{"compound": "initially clean bixbyite In2O3(111) after adsorption of 3.4 HF/nm²", "system": "removal of one surface atom as H2O(g), 1.78 nm^2 surface supercell", "method": "HSE06//r2SCAN+rVV10", "remark": "not checked against measurements; a rebuilt layer, which a real surface needn't reach; an upper bound", "removal energy at the easiest site found, with any ligands taken from the surface [eV]": 1.13}
{"compound": "H/RuAl(110) with 12.0 H atoms nm⁻² adsorbed on the originally clean surface", "system": "removal of one surface atom as RuH(g), 1.00 nm^2 surface supercell", "method": "rev-vdW-DF2//r2SCAN+rVV10", "remark": "not checked against measurements; an upper bound; r2SCAN+rVV10's magnetism here may be an artefact", "removal energy at the easiest site found, with any ligands taken from the surface [eV]": 7.38}
{"compound": "initially bare Ru(0001), after adsorbing 11.9 Br per nm²", "system": "removal of one surface atom as RuBr4(g), 0.76 nm² cell", "method": "RPBE//r2SCAN+rVV10", "remark": "not checked against measurements; a rebuilt layer, which a real surface needn't reach; an upper bound", "removal energy at the easiest site found, with any ligands taken from the surface [eV]": -0.44}
{"compound": "rearranged F-containing amorphous HfO2 after adsorption of 5.0 HF/nm²", "system": "removal of one surface atom as HfF4(g), 1.20 nm^2 surface supercell", "method": "r2SCAN+rVV10", "remark": "not checked against measurements; a rebuilt layer, which a real surface needn't reach; an upper bound; one patch of a glass that a learned potential made", "removal energy at the easiest site found, with any ligands taken from the surface [eV]": 5.26}
{"compound": "GaN(0001) surface precovered with 3/4 ML OH and 1/4 ML H2O atop Ga, with 3.8 HF per nm² then adsorbed", "system": "removal of one surface atom as GaF3(g), 1.05 nm^2 surface supercell", "method": "HSE06//r2SCAN+rVV10", "remark": "not checked against measurements; a rebuilt layer, which a real surface needn't reach; an upper bound; the polar slab has an unscreened field; the starting surface has a lower form", "removal energy at the easiest site found, with any ligands taken from the surface [eV]": 2.38}
{"compound": "chlorine-modified amorphous InGaZnO4 (bare starting surface, 3.4 substitutions/nm², each replacing one O with 2 Cl)", "system": "removal of one surface atom as InCl3(g), 1.16 nm^2 surface supercell", "method": "HSE06//r2SCAN+rVV10", "remark": "not checked against measurements; a rebuilt layer, which a real surface needn't reach; an upper bound; one patch of a glass that a learned potential made", "removal energy at the easiest site found, with any ligands taken from the surface [eV]": 3.10}
{"compound": "hydroxylated α-Al2O3(0001), with 15.3 bridging OH per nm², after adsorbing 4.4 HCl per nm²", "system": "removal of one surface atom as AlCl3(g), 1.37 nm² cell", "method": "r2SCAN+rVV10", "remark": "not checked against measurements; an upper bound", "removal energy at the easiest site found, with any ligands taken from the surface [eV]": 3.68}
{"compound": "initially bare Cu(110), after adsorbing 8.4 I per nm²", "system": "removal of one surface atom as Cu(g), 0.72 nm² cell", "method": "r2SCAN+rVV10", "remark": "not checked against measurements; a rebuilt layer, which a real surface needn't reach; an upper bound", "removal energy at the easiest site found, with any ligands taken from the surface [eV]": 4.31}
{"compound": "Si(111), with one H on each top Si atom, after adsorbing 0.9 HCl per nm²", "system": "removal of one surface atom as SiCl(g), 1.15 nm² cell", "method": "RPBE//r2SCAN+rVV10", "remark": "not checked against measurements; a rebuilt layer, which a real surface needn't reach; an upper bound", "removal energy at the easiest site found, with any ligands taken from the surface [eV]": 5.18}
{"compound": "rearranged form of fluorinated β-Ga2O3(010), with terminal F and bridging F, after replacing 2.9 O per nm² by 2 F each", "system": "removal of one surface atom as GaF3(g), 1.37 nm^2 surface supercell", "method": "rev-vdW-DF2//r2SCAN+rVV10", "remark": "not checked against measurements; a rebuilt layer, which a real surface needn't reach; an upper bound", "removal energy at the easiest site found, with any ligands taken from the surface [eV]": 3.18}
{"compound": "β-Si3N4(0001) with 6.0 NH2 and 6.0 NH per nm², after adsorbing 4.0 HCl per nm²", "system": "removal of one surface atom as NH3(g), 1.50 nm² cell", "method": "RPBE//r2SCAN+rVV10", "remark": "not checked against measurements; an upper bound", "removal energy at the easiest site found, with any ligands taken from the surface [eV]": 0.06}
{"compound": "AlN(10-10), with one F on each top Al and one H on each top N, after adsorbing 6.5 HF per nm²", "system": "removal of one surface atom as NH3(g), 0.93 nm^2 surface supercell", "method": "r2SCAN+rVV10", "remark": "not checked against measurements; a rebuilt layer, which a real surface needn't reach; an upper bound", "removal energy at the easiest site found, with any ligands taken from the surface [eV]": 1.47}
{"compound": "formerly bare TiN(100) after exchanging 5.6 N per nm² for F at 3 F per N", "system": "removal of one surface atom as TiF(g), 0.71 nm^2 surface supercell", "method": "RPBE//r2SCAN+rVV10", "remark": "not checked against measurements; a rebuilt layer, which a real surface needn't reach; an upper bound", "removal energy at the easiest site found, with any ligands taken from the surface [eV]": 4.48}
{"compound": "Mo(100) slab, initially bare, with F surface coverage of 1.3 atoms per square nanometre", "system": "removal of one surface atom as Mo(g), 0.79 nm^2 surface supercell", "method": "rev-vdW-DF2//r2SCAN+rVV10", "remark": "not checked against measurements; a rebuilt layer, which a real surface needn't reach; an upper bound; r2SCAN+rVV10's magnetism here may be an artefact", "removal energy at the easiest site found, with any ligands taken from the surface [eV]": 7.10}
{"compound": "initially bare rutile TiO2(110) surface at HF coverage of 2.6 nm⁻²", "system": "removal of one surface atom as H2O(g), 1.15 nm^2 surface supercell", "method": "HSE06//r2SCAN+rVV10", "remark": "not checked against measurements; a rebuilt layer, which a real surface needn't reach; an upper bound; sensitive to the slab's thickness", "removal energy at the easiest site found, with any ligands taken from the surface [eV]": 0.92}
{"compound": "reconstructed hydroxylated (0001) surface of hexagonal La2O3 with 5.0 of its OH groups per nm² replaced by fluorine", "system": "removal of one surface atom as LaF3(g), 1.20 nm^2 surface supercell", "method": "RPBE//r2SCAN+rVV10", "remark": "not checked against measurements; an upper bound", "removal energy at the easiest site found, with any ligands taken from the surface [eV]": 3.67}